V₃S₄(010) surface [C2/m], 7.9 Å thick film by SOGGA (remark: not the ground state; doubtful) → density of states N(E) averaged over approximately E_F ± 0.2 eV 0.585 states/eV per atom, spin polarisation in the vicinity of the Fermi level 36.53 %, maximum spin magnetic moment on a single atom 1.889 μ_B